Computed values

Formula & Symmetry & Case & Method & Remark & E$_{surf}$ [J m⁻²] \\
\hline
(100)-oriented ZnCd$_{2}$S$_{2}$Se surface & I-4m2, #119 & 4.1 Å slab & LDA & doubtful: it includes the strain energy of another functional's geometry & 0.43 \\